DFT results

Calculations on PbCrO4 (P21/c) with DFT-HSE06 yield an optical permittivity ε_opt of 4.55, a refractive index (RI) of 2.13, a birefringence Δn of 0.213, a reflectance in the transparent region below the gap of 0.131 and a clamped-ion polarisability of 11.4 Å³ per formula unit. Measurements on it find a refractive index of 2.33 (monoclinic, at 589 nm, single value for anisotropic crystal) and a size of the birefringence of 0.35 (crocoite, single crystal, at 589 nm).